Simulation summary

compound & case & functional & Bader charge of Ge (mean over 2 atoms 4.0 Å from the defect's centre) [e] & Bader charge of Ge (mean over 4 atoms 4.6 Å from the defect's centre) [e] & Bader charge of Ge (mean over 2 atoms 4.7 Å from the defect's centre) [e] \\
\hline
germanium (Ge) & (N(Ge)–Al(Ge)) defect complex, defect charge -2, lattice constants taken from experiment & DFT-r2SCAN & -0.02 & -0.03 & -0.02 \\